First-principles data

Crystal, Space group, Case, Method, Volume [Å³ per atom]
BaSrAsBr, No. 160, -, r2SCAN, 36.0
Ag₂CdSiSSe₃, No. 8, -1% biaxial strain in the (001) plane, HSE12, 24.7